Crystal & Space group & Case & Theory & Remark & Result \\
\hline
Ge$_{2}$ZrSnO$_{6}$ & R3m & (10$\bar{1}$0)-plane biaxial strain: +1% & LAK & - & calculated E$_{g}$^dir 3.020 eV \\
alpha2-trititanium aluminide & - & (0001)-plane biaxial strain: -1.5% & DFT-PBEsol & without LO-TO splitting & highest Γ-point phonon frequency 340 cm-1 \\